DFT (r2SCAN) gives lutetium substituting for barium in ordered Ba0.5Ca0.5NiSi (P4mm) (substituted fraction x = 1/4) a lattice constant a of 3.971 Å, a lattice constant c of 8.265 Å, a mean distance from the doped site to its 8 nearest neighbours of 2.900 Å and a change in volume per atom of -6.636 %.
hybrid DFT (HSE06) predicts that S substituting for O (site 4 of 4) in La2ZnO4 (C2/m) (2.5% S) has a lattice constant a of 14.03 Å, a lattice constant b of 3.842 Å, a lattice constant c of 10.02 Å, a mean distance from the doped site to its nearest neighbour of 2.205 Å and a change in volume per atom of 1.233 %.
DFT (r2SCAN) predicts that indium substituting for zinc (site 5 of 6) in ordered Cd0.25Zn0.75S0.625Te0.375 (P3m1) (substituted fraction x = 1/18) has a lattice constant a of 4.089 Å, a lattice constant c of 27.25 Å, a mean distance from the doped site to its 4 nearest neighbours of 2.711 Å and a change in volume per atom of 1.695 %.
DFT (r2SCAN) predicts that ordered SrAl0.5In0.5Bi2 (Pmma) has a lattice constant a of 7.060 Å, a lattice constant b of 4.819 Å, a lattice constant c of 14.38 Å, a density of 7.829 g/cm³, a mean distance to the nearest neighbour of 3.432 Å and a mean distance from In to its 12 nearest neighbours of 3.567 Å.
hybrid DFT (HSE06) gives chlorine substituting for carbon (2-fold site) in magnesium sesquicarbide (P2_1/c) (substituted fraction x = 1/18) a lattice constant a of 5.314 Å, a lattice constant b of 6.486 Å, a lattice constant c of 3.730 Å, a mean distance from the doped site to its 2 nearest neighbours of 1.671 Å and a change in volume per atom of 2.724 %.
DFT (r2SCAN) gives Ga5AlAs6 (P31m) a lattice constant a of 6.921 Å and a lattice constant c of 6.588 Å.
When BaSO4 (Pnma) is measured, a = 8.88 Å (oP24, on the paper's own axes) and the density is 4.499 g/cm³ (293 K). hybrid DFT (HSE06) gives barite (barium sulfate) a lattice constant a of 8.911 Å, a lattice constant b of 5.507 Å, a lattice constant c of 7.199 Å, a density of 4.388 g/cm³, a mean distance to the nearest neighbour of 1.690 Å and a shortest distance between two atoms of 1.461 Å.
DFT (r2SCAN) gives Fe substituting for Sn in fluorite-type PtSn2 (Fm-3m) (1 in 16) a lattice constant a of 6.435 Å, a mean distance from the doped site to its 4 nearest neighbours of 2.740 Å and a change in volume per atom of -2.242 %.